NiSr2Ba2O5 [R-3m, no. 166] by r2SCAN+U → mass per unit volume 5.87 g/cm^3, E_hull (compound itself excluded from the hull) 166 meV per atom
Bi2Sr2O2Te3 [C2/m, no. 12] by GGA-PBE → mass per unit volume 6.37 g/cm^3, E_hull (compound itself excluded from the hull) -29 meV per atom, atomization energy per atom 3.79 eV atom⁻¹
AlNaS2 [R-3m, no. 166], compare: structure by LDA against the same structure → LDA energy above the lower-energy polymorph in the trial report -32 meV per atom
BiTlCs2F6 [Fm-3m, no. 225] by an optimally tuned hybrid with spin-orbit coupling → computed band gap 4.88 eV